An O atom (bonded to 2 Hf at 1.92 to 2.12 Å and 1 Mg at 1.95 Å; bonded to the added Mg; 3.4 Å into the monoclinic HfO2(001) from the electrode's outer plane) at Mg on Hf's site (2.9 Å into the monoclinic HfO2(001) from the electrode's outer plane) in a stack of metal-insulator-metal stack (monoclinic HfO₂(001), Ti₃AlC(001) electrodes) was studied in PBEsol ΔSCF on r²SCAN geometries (remark: atoms' shifts narrowly missed their lab check; one small model of the interface; the stack's own moments are left out; the oxide's binding energies are probably too high), where its O 1s BE (vs. EF, calibrated to one measured line) equals 531.12 eV.
A surface O atom (bonded to Ga and 2 In; 3.2 Å below the adsorbate-free surface's top heavy atom) beside the adsorbed product of the step O-H* + O-ZnEt* → (O)2Zn* + C2H6 (earlier: ZnEt2 binds at O-H and loses Et as C2H6) on amorphous InGaZnO₄ surface with OH at an areal density of 6.9 nm⁻² (surface coverage 0.86 nm⁻²) was studied in r²SCAN ΔSCF on r²SCAN+rVV10 geometries (remark: its lab check passed, but had no case like this; one small patch, and a learned potential made the glass; the surface is metastable, as it has a lower form; the product may have lower forms), where its BE(O 1s) relative to E_vac of the surface prior to adsorption (single-line experimental calibration) equals 534.30 eV, its XPS chemical shift of O 1s from the substrate component equals -0.25 eV, its initial-state contribution to the O 1s core-level shift relative to the substrate peak equals -0.18 eV and its final-state component of the O 1s CLS (referenced to the substrate line) equals -0.07 eV.
An O atom (bonded to S, and to Hf of the surface) of intact adsorbed SO2 on amorphous HfO₂ surface with OH at an areal density of 6.7 nm⁻² (surface coverage 0.84 nm⁻²) was studied in r²SCAN ΔSCF on r²SCAN+rVV10 geometries (remark: its lab check passed, but had no case like this; one small patch, and a learned potential made the glass), where its BE(O 1s) relative to E_vac of the surface prior to adsorption (single-line experimental calibration) equals 535.65 eV, its XPS chemical shift of O 1s from the substrate component equals 1.30 eV, its initial-state contribution to the O 1s core-level shift relative to the substrate peak equals 0.55 eV and its final-state component of the O 1s CLS (referenced to the substrate line) equals 0.75 eV.
A surface O atom (bonded to H and Zr, and to Zr of the adsorbate; 0.4 Å above the adsorbate-free surface's top heavy atom) beside the adsorbed product of the step O-H* + ZrBr4 → O-ZrBr3* + HBr on hydroxylated m-ZrO₂(1̄11) slab with 4.5 bridge-bonded OH per nm² of surface (surface coverage 0.75 nm⁻²) was studied in HSE06 ΔSCF on r²SCAN+rVV10 geometries (remark: its lab check passed, but had no case like this; the product may have lower forms), where its BE(O 1s) relative to E_vac of the surface prior to adsorption (single-line experimental calibration) equals 536.35 eV and its XPS chemical shift of O 1s from the substrate component equals 1.72 eV.
A surface O atom (bonded to Ga, and to Si of the adsorbate; level with the adsorbate-free surface's top heavy atom) beside the adsorbed product of the step O-H* + Si2Cl6 → O-Si(SiCl3)Cl2* + HCl (SiCl3 = trichlorosilyl) on GaN(0001), with OH on three in four of the top Ga atoms and H2O on the rest (coverage 0.95 per nm²) was studied in PBEsol ΔSCF on r²SCAN+rVV10 geometries (remark: its lab check passed, but had no case like this; the slab has an unscreened polarization field; the surface is metastable, as it has a lower form; the slab's own field lowers the top's lines by roughly 0.2 eV against the substrate's; the product may have lower forms), where its BE(O 1s) relative to E_vac of the surface prior to adsorption (single-line experimental calibration) equals 535.94 eV.
An O atom (in C4H10AlO; bonded to C and Al) of reacted AlMe2(OiPr) (split into C4H10AlClO (with Cl from the slab, with no bond to the surface) and CH3 (on Ge)) on Si₀.₅Ge₀.₅(100)-2×1 with 1 ML of Cl (one on every dimer atom) (surface coverage 0.82 nm⁻²) was studied in HSE06 ΔSCF on r²SCAN+rVV10 geometries (remark: its lab check passed, but had no case like this; one random arrangement of the alloy; other products may be lower), where its BE(O 1s) relative to E_vac of the surface prior to adsorption (single-line experimental calibration) equals 536.29 eV.
A surface O atom (bonded to Ga, and to Mo of the adsorbate; 1.1 Å above the adsorbate-free surface's top heavy atom) beside reacted MoO2Cl2 (split into ClMoO2 (on Ga and O) and Cl (on Ga)) on clean β-Ga₂O₃(010) slab (surface coverage 0.73 nm⁻²) was studied in PBEsol ΔSCF on r²SCAN+rVV10 geometries (remark: its lab check passed, but had no case like this; the surface is metastable, as it has a lower form; other products may be lower), where its BE(O 1s) relative to E_vac of the surface prior to adsorption (single-line experimental calibration) equals 536.92 eV and its XPS chemical shift of O 1s from the substrate component equals 0.50 eV.
Within HSE06 ΔSCF on r²SCAN+rVV10 geometries, a surface O atom (bonded to H and 2 La, and to Si of the adsorbate; donating an H bond to Cl; 0.3 Å above the adsorbate-free surface's top heavy atom; one of 2 alike) beside reacted SiH2Cl2 (split into SiH2 (on O) and 2 × Cl (on La)) on (0001) face of hexagonal-phase La₂O₃ after hydroxylation, with OH at an areal density of 10.0 nm⁻² (surface coverage 0.83 nm⁻²) (remark: its lab check passed, but had no case like this; one of several forms of this termination; the surface is metastable, as it has a lower form; other products may be lower; a little less sure, as it converged slowly) is found to have a BE(O 1s) relative to E_vac of the surface prior to adsorption (single-line experimental calibration) of 536.53 eV.
Within HSE06 ΔSCF on r²SCAN+rVV10 geometries, a surface O atom (bonded to 3 Mg, and to Al of the adsorbate; 0.3 Å above the adsorbate-free surface's top heavy atom) beside the adsorbed product of the step AlMe3 → AlMe2* + Me* on bare MgO(100) (coverage 0.71 per nm²) (remark: its lab check passed, but had no case like this; the product may have lower forms) is found to have a BE(O 1s) relative to E_vac of the surface prior to adsorption (single-line experimental calibration) of 534.13 eV and a XPS chemical shift of O 1s from the substrate component of 0.44 eV.
A surface O atom (bonded to 2 In, and to Si of the adsorbate; level with the adsorbate-free surface's top heavy atom) beside the adsorbed product of the step O-H* + SiH(NMe2)3 → O-SiH(NMe2)2* + HNMe2 on (111) facet of In₂O₃ in the bixbyite structure, hydroxylated to 3.4 bridging OH per nm² (surface coverage 0.56 nm⁻²) was studied in r²SCAN ΔSCF on r²SCAN+rVV10 geometries (remark: its lab check passed, but had no case like this; the product may have lower forms), where its BE(O 1s) relative to E_vac of the surface prior to adsorption (single-line experimental calibration) equals 534.92 eV, its XPS chemical shift of O 1s from the substrate component equals 1.05 eV, its initial-state contribution to the O 1s core-level shift relative to the substrate peak equals 0.26 eV and its final-state component of the O 1s CLS (referenced to the substrate line) equals 0.79 eV.
A surface O atom (bonded to H and Si, and to Al of the adsorbate; donating an H bond to O; level with the adsorbate-free surface's top heavy atom) beside intact adsorbed AlMe3 on α-quartz SiO₂(101̄0) with 7.6 vicinal ≡Si-OH per nm² (surface coverage 0.76 nm⁻²) was studied in HSE06 ΔSCF on r²SCAN+rVV10 geometries (remark: its lab check passed, but had no case like this), where its BE(O 1s) relative to E_vac of the surface prior to adsorption (single-line experimental calibration) equals 538.87 eV and its XPS chemical shift of O 1s from the substrate component equals 0.78 eV.
An O atom (bonded to C) of intact adsorbed CO on (111) face of TiN with NH filling all positions of the missing next nitrogen layer (surface coverage 1.08 nm⁻²) was studied in r²SCAN ΔSCF on r²SCAN+rVV10 geometries (remark: its lab check passed, but had no case like this; an idealized termination; a bond of the surface opens; the hole is probably overscreened in this small cell), where its O 1s binding energy (referenced to the Fermi level, calibrated to one measured line) equals 533.83 eV.